r2SCAN meta-GGA run on YScCu2Si2 (space group Imm2) finished: density of states within about 0.4 eV of the Fermi energy = 0.401 states/eV per atom, highest zone-center phonon frequency of the computed cell = 373.2 1/cm